Computed values

We ran rev-vdW-DF2//r2SCAN+rVV10 on PF5 adsorbed on α-cristobalite SiO2(101) with 4.9 single silanols per nm² (coverage 0.61 per nm², intact) (remark: the same calculation in r2SCAN+rVV10 missed its lab check; at best metastable, as a reacted form is lower in r2SCAN+rVV10) and found that its adsorption energy (negative if bound) is -0.44 eV.

We ran CCSD(T)//ωB97X-D3(BJ) on the gas-phase dissociative electron attachment e⁻ + SiH3(CH2SiMe3) → SiH3 + CH2SiMe3⁻ (remark: not checked against measurements) and found that its thermochemical threshold energy at 0 K is 2.83 eV.

When monoclinic (P21/c) Hf0.5Zr0.5O2 (clamped to the polar phase's (001) plane at +3% biaxial strain, in its own lowest orientation, one quasi-random Hf16Zr16O64 cell) is calculated with r2SCAN+rVV10, the mean Bader charge of Hf is 2.72 e, the mean Bader charge of Zr is 2.68 e and the mean Bader charge of O is -1.35 e.

We ran PBEsol on r2SCAN geometries on interstitial Li at the coherent twin boundary on (111) in CdTe [F-43m] (a rotation twin, charge +1) (remark: not checked against measurements) and found that its segregation energy (on the lowest site in the fault, negative if bound, from the side of the polar fault on which the guest's energy is lower) is 0.090 eV and its segregation energy (on the lowest site near the fault, negative if bound, from the side of the polar fault on which the guest's energy is lower) is -0.002 eV.

When Pca2_1 ZrO₂:(Al,Ga) with 3.12% Al and 3.12% Ga on the cation sublattice and 1.56% charge-compensating V_O on the O sublattice (stress-free, one quasi-random Zr30AlGaO63 cell, uniform polarization reversal with oxygen crossing the cation planes, through Pbcm) is calculated with LDA (remark: the same calculation in r2SCAN+rVV10 missed its lab check; real films switch at far lower fields), the intrinsic coercive field from the path's steepest slope (forward) is 15.8 MV/cm and the intrinsic coercive field from the path's steepest slope (backward) is 14.3 MV/cm.

We ran PBEsol on HSE06 geometries on the Ta interstitial in 4H-SiC (4H polytype, charge 0, spin 1/2, about C3v symmetry, nucleus: C with 4 Si at 1.79 to 2.00 Å and 1 Ta at 2.20 Å, 2.2 Å from the atom with the most spin, mean of 3 alike) and found that its isotropic ¹³C hyperfine coupling a is 4.03 MHz, its axial ¹³C hyperfine coupling b (A∥ = a + 2b) is 4.28 MHz and its net spin on the atom (in its Voronoi cell) is 0.065 electrons.

We ran ωB97M-V//ωB97X-D3(BJ) on gaseous VBr3 (name: vanadium tribromide) and found that its V 3d share of the extra electron's orbital in the relaxed anion is 88 %, its V 4s share of the extra electron's orbital in the relaxed anion is 9 % and its root-mean-square radius of the extra electron's orbital in the relaxed anion is 1.1 Å.

We ran ωB97X-D3(BJ) on the prereactive complex in the gas-phase abstraction reaction of H atoms with NbF₅ forming NbF₄ and HF (doublet) and found that its entropy at 298 K and 1 bar relative to the separated reactants is -51.8 J/(mol K), its total Hirshfeld charge on the first reactant's atoms is -0.03 e and its net spin population on the first reactant's atoms is 0.04.

We ran r2SCAN with HSE06 band edges on Se on O's site in bixbyite In2O3 [Ia-3] (remark: a further charge may be stable) and found that its lowest stable charge is 0.00 e.

When anatase-phase TiO₂ in which 1 Bi and 1 Ta replace Ti atoms in a cell of 8 formula units (lowest arrangement found, stress-free, space group P1, the ideal anatase cell's axes a ≤ b) is calculated with GGA-PBEsol (remark: not checked against measurements), the lattice constant a is 3.783 Å, the lattice constant b is 3.843 Å, the lattice constant c is 10.308 Å, the volume per formula unit is 37.47 Å³ and the largest deviation of a cell angle from 90° is 0.3 degrees.

When heavily bromine-doped ZnO (P63mc, 2.78% of the oxygen replaced, 1.2×10²¹ dopant atoms/cm³) (periodic array of neutral dopants, at the undoped r2SCAN lattice, no spin-orbit coupling) is calculated with LAK on r2SCAN geometries (remark: not checked against measurements), the Fermi level above the conduction band edge (undoped host with as many electrons in rigid bands) is 1.181 eV and the density of states at the Fermi level (undoped host with as many electrons in rigid bands) is 2e+21 per eV per cm³.

When a Zn atom (bonded to 4 O; 3.87 Å from the defect) at an O vacancy holding two H (charge 0; as two H on metals; the missing O was bonded to 1 Ga and 3 Zn; nearest metals Ga at 1.9 Å, Zn at 2.0 Å, Zn at 2.0 Å, Zn at 2.3 Å and Ga at 3.4 Å) in non-crystalline In–Ga–Zn oxide with [In]:[Ga]:[Zn] = 1:3:6 is calculated with LAK on r2SCAN geometries (remark: such values missed their lab check; a learned potential made the glass), the quadrupole coupling C_Q of ⁶⁷Zn is 19.9 MHz.

When H₂O₂ on clean TiN(100) (coverage 0.86 per nm², intact) is calculated with r2SCAN+rVV10 (remark: at best metastable, as a reacted form is lower in r2SCAN+rVV10), the shortest bond from adsorbate O to surface Ti is 2.26 Å, the shortest hydrogen bond (O-H···N, from the adsorbate's H to the acceptor) is 1.81 Å, the largest change in O-H bond length on adsorption is 0.033 Å and the largest change in O-O bond length on adsorption is 0.010 Å.

When one CH4 molecule in hydrogenated amorphous silicon carbide (SiC:H) with 42% H (modelled as Si40C44H60) (at one cell's bottleneck, in a ring of 10 Si and 10 C atoms, centred 1.29 Å from the nearest atom of the undisturbed glass, closest contact H to H 1.69 Å, at the transition state) is calculated with r2SCAN+rVV10 (remark: the glass is a bond-switching model), the harmonic wavenumber of the guest with the glass held still (highest mode) is 3260 cm-1, the harmonic wavenumber of the guest with the glass held still (2nd highest mode) is 3200 cm-1, the harmonic wavenumber of the guest with the glass held still (3rd highest mode) is 3180 cm-1, the harmonic wavenumber of the guest with the glass held still (4th highest mode) is 3040 cm-1, the harmonic wavenumber of the guest with the glass held still (5th highest mode) is 1560 cm-1 and the harmonic wavenumber of the guest with the glass held still (6th highest mode) is 1540 cm-1.

We ran PBEsol on r2SCAN+rVV10 geometries on a short-circuited SrRuO₃/PbTiO₃/SrRuO₃ (001) capacitor with a tetragonal P4mm film and RuO₂-terminated electrodes (17 cation planes thick, ending in PbO, cubic perovskite SrRuO3 strained to fit the film, abrupt single-domain model, with Sr in place of all the outermost cations at its top interface, polarized toward the top interface) (remark: the same calculation in HSE06 missed its lab check; carriers spilled into the film in r2SCAN+rVV10, so barriers and fields reflect a pinned band edge, not the interface) and found that its electron barrier (interface that the polarization points away from) is 0.89 eV, its electron barrier (interface that the polarization points toward) is -0.32 eV, its hole barrier (interface that the polarization points away from) is 0.71 eV and its hole barrier (interface that the polarization points toward) is 1.92 eV.

When the Si–N bond-breaking reaction between HF and Si(NH₂)₂F-NHSiH₃ (silicon nitride in the cluster approximation) under aqueous conditions (6 further explicit waters, etchant at 1 mol/L, associative path) is calculated with ωB97M-V/C-PCM//B3LYP-D4 (remark: this method missed its lab check), the Gibbs energy of the reactant complex relative to the separated reactants (25 °C) is 21.7 kJ/mol, the Gibbs energy of the first transition state relative to the separated reactants (Si-F forms, 25 °C) is 39.8 kJ/mol, the Gibbs energy of the first intermediate relative to the separated reactants (adduct, 25 °C) is -25.7 kJ/mol, the Gibbs energy of the second transition state relative to the separated reactants (Si-O forms, 25 °C) is 12.6 kJ/mol, the Gibbs energy of the second intermediate relative to the separated reactants (adduct, 25 °C) is 0.7 kJ/mol and the Gibbs energy of the third intermediate relative to the separated reactants (adduct, 25 °C) is -10.3 kJ/mol.

When gaseous GeCl3(NEtMe) (name: trichloro(ethylmethylamino)germane) is calculated with ωB97X-D3(BJ), the zero-point energy is 3.165 eV.

When the gas-phase dissociative electron attachment e⁻ + Mo(PH3) → Mo⁻ + PH3 is calculated with PBE0-D3(BJ)//ωB97X-D3(BJ) (remark: not checked against measurements; a species has a lower, rearranged form), the thermochemical threshold energy at 0 K is -0.12 eV.

When wurtzite-type Al₀.₇₅Sc₀.₂₅N with yttrium substituted on 8.33% of the cation sites ((0001) film at 0% biaxial strain, one quasi-random Al32Sc12Y4N48 cell) is calculated with r2SCAN+rVV10, the volume per cation site is 23.50 Å³, the c/a ratio is 1.532, the mean internal parameter u is 0.3953 and the mean in-plane stress (positive if tensile) is 0.0 GPa.

When gaseous GaH3(NHMe2) (name: (dimethylamine)trihydridogallium) is calculated with r2SCAN-D4//ωB97X-D3(BJ) (remark: not checked against measurements), the vertical ionization energy is 9.53 eV and the adiabatic ionization energy (the cation is in loosely held pieces) is 8.10 eV.

We ran optB88-vdW//rev-vdW-DF2 on formation of cyclo[CCCH(O)CHCHCH]* and H* from cyclo[CCH(O)CHCHCHCH]* on the Rh(211) facet (remark: not checked against measurements) and found that its reaction energy (each species adsorbed separately) is -0.03 eV.

When wurtzite-type AlN with scandium substituted on 29.2% of the cation sites (stress-free, one quasi-random Al34Sc14N48 cell) is calculated with r²SCAN, the longitudinal sound speed along c at open circuit is 9.17 km/s.

We ran GGA-PBEsol on disorder due to antisite defects in Al1 Ir1 [Pm3̄m] (long-range order parameter 0.51, where 1 is ordered and 0 random) (remark: the lattice partly rebuilt itself on relaxing; a cell changed shape, which a film might not allow; not fully relaxed) and found that its density of states at the Fermi level is 0.42 states/(eV atom) and its energy above the perfect crystal is 0.370 eV/atom.

When C incorporated on the Ga sublattice in zinc blende GaAs [F4̄3m] (charge -1, no free-carrier scattering) is calculated with HSE06 (partly with r2SCAN force constants) + T-matrix and Boltzmann transport (remark: the same calculation in r2SCAN missed its lab check on dopants that give free carriers; the defect's scattering is probably a little low; from a small supercell, whose images affect the defect strongly; the force constants are rough), the lattice thermal conductivity at 300 K (1e17 defects/cm³) is 46.1 W/(m K), the lattice thermal conductivity at 300 K (1e18 defects/cm³) is 45.5 W/(m K), the lattice thermal conductivity at 300 K (1e19 defects/cm³) is 40.3 W/(m K), the lattice thermal conductivity at 300 K (1e20 defects/cm³) is 22.7 W/(m K) and the lattice thermal conductivity at 300 K (1e21 defects/cm³) is 7.88 W/(m K).

When the reaction imidazole → C3H3N2* + H* (by C-H scission) on clean W(110) (1.13 nm² cell, gas at 10 Pa) is calculated with transition-state theory on optB88-vdW//r2SCAN+rVV10 (remark: r2SCAN+rVV10 missed its lab check on sticking probabilities; a lower path may exist), the log10 of the rate constant of the reaction from the adsorbed state in s⁻¹ (250 °C) is 3.8.

When the reaction star-C4* → CCC* + C* on Si-terminated MnP-type RhSi(011) (axes b < a < c) (star-C4: three bare carbon atoms around a fourth) is calculated with optB88-vdW//rev-vdW-DF2 (remark: the same calculation in rev-vdW-DF2 missed its lab check), the activation barrier from the adsorbed reactant is 0.92 eV.

When polar orthorhombic (Pca21) Hf0.5Zr0.5O2 with Ga on 6.25% of the cation sites and compensating vacancies on 1.56% of the O sites ((001) film at +2% biaxial strain, one quasi-random Hf15Zr15Ga2O63 cell, uniform polarization reversal with oxygen crossing the cation planes, through Pbcm) is calculated with HSE06 on r2SCAN+rVV10 geometries (remark: not checked against measurements), the switching barrier is 199.6 meV per formula unit.

We ran binary-encounter-Bethe (BEB) theory on Hartree-Fock orbitals with an ωB97M-V threshold on gaseous AlCpMe2 (name: (cyclopentadienyl)dimethylaluminium) (remark: not checked against measurements) and found that its total electron-impact ionization cross section at 10 eV is 0.476 Å², its total electron-impact ionization cross section at 12 eV is 1.40 Å², its total electron-impact ionization cross section at 15 eV is 3.30 Å², its total electron-impact ionization cross section at 20 eV is 7.65 Å², its total electron-impact ionization cross section at 30 eV is 13.9 Å² and its total electron-impact ionization cross section at 50 eV is 18.8 Å².

We ran ωB97M(2)//PBE0-D3(BJ) on the gas-phase reaction Rh(EtCp)(cod) → Rh(cod) + EtCp (cod: 1,5-cyclooctadiene) (remark: not checked against measurements; far from the other functionals) and found that its bond dissociation enthalpy at 298 K is 435.2 kJ/mol.

We ran TASK on r2SCAN geometries on P-site-doped InP (F-43m) with 7.3×10²⁰ Te atoms per cm³ (3.7% of that sublattice) (periodic array of neutral dopants, at the undoped r2SCAN+rVV10 lattice, no spin-orbit coupling) (remark: not checked against measurements; the sampled k-points may miss some valleys) and found that its Fermi level above the conduction band edge is 0.740 eV.

When the formation of Ta(NH)Cl* and HCl* from Ta(NH)Cl₂* and H* on the nitrogen-terminated (101̄1) facet of ε-TaN is calculated with optB88-vdW//rev-vdW-DF2 (remark: the same calculation in rev-vdW-DF2 missed its lab check; a lower path, on which other bonds change too, may exist; the barrier may be far too high, as the path may not begin at the reactant's lowest pose; the saddle is mainly another motion than the bond's breaking; a reactant or product has no intact minimum), the activation barrier from the separately adsorbed reactants is 3.71 eV.

We ran LAK with a full core hole on r2SCAN geometries on an O atom (neighbours Ga at 1.82 Å (which has 4 O), Ga at 1.97 Å (4 O), In at 2.13 Å (6 O), Zn at 2.30 Å (5 O)) in amorphous In-Ga-Zn oxide (In:Ga:Zn = 2:2:1) (defect-free, quenched sample 4, 1 eV broadening, energy scale calibrated to ZnO's measured peak) (remark: not checked against measurements; a learned potential made the glass) and found that its peak cross-section of the O K-edge absorption (1st of 4 peaks) is 1.09 Mb, its peak cross-section of the O K-edge absorption (2nd of 4 peaks) is 0.79 Mb, its peak cross-section of the O K-edge absorption (3rd of 4 peaks) is 0.45 Mb and its peak cross-section of the O K-edge absorption (4th of 4 peaks) is 0.44 Mb.